With transition-state theory on r²SCAN+rVV10, we obtain for the reaction O-H* + Ru(EtCp)2 → O-Ru(EtCp)* + EtCpH (Ru(EtCp)2 = bis(ethylcyclopentadienyl)ruthenium) at a full inhibitor layer of 1,2,4-triazole (bound by triazole + OH* → C2H2N3* + H2O; 3.4 per nm²), less one molecule per cell, on amorphous SiO2 with 4.1 OH/nm² (in-plane cell area 1.45 nm², pressure of the gas 10 Pa) (remark: not checked against measurements; one patch of a glass that a learned potential made; the slab has a lower form; with estimated vibrations) a lg(r_net / s⁻¹) per site, competing pathways excluded, T = 150 °C of -19.6, a lg(r_net / s⁻¹) per site, competing pathways excluded, T = 250 °C of -16.5 and a lg(r_net / s⁻¹) per site, competing pathways excluded, T = 350 °C of -14.4.